First-principles data

With MACE-MPA-0 (machine-learned potential), we obtain for Ba1 Hf1 O6 Sr1 Ti1 in I-4, #82 a θD^el of 519.9 K.